Computed values

reaction MoCp2Cl2* + B* → MoCp2Cl* + BCl* on Mo(110) precovered with 24.0 B per nm², supercell area of 1.75 nm² by harmonic transition-state theory on rev-vdW-DF2 (remark: this method missed its lab check on clean surfaces' barriers; the search may have missed a lower arrangement of the layer; the path may rise further; only an estimate, as no saddle converged; may be too fast, as any rise to the separated fragments isn't counted) → lg(k_f/s⁻¹) at 200 °C, site-normalised, unit coverages 0.8, lg(k_f/s⁻¹) at 300 °C, site-normalised, unit coverages 2.9, lg(k_f/s⁻¹) at 400 °C, site-normalised, unit coverages 4.4
the reaction H2O* → OH* + H* on Ru(0001) precovered with 0.6 cymene per nm², 1.59 nm² cell, cymene: p-cymene by harmonic transition-state theory on rev-vdW-DF2 (remark: this method missed its lab check on clean surfaces' barriers) → log10 k_f(200 °C) in s⁻¹ 7.6, log10 k_f(300 °C) in s⁻¹ 8.4, log10 k_f(400 °C) in s⁻¹ 9.0, common logarithm of the rate constant of the back reaction in s⁻¹ per site, at 300 °C and unit coverages 4.3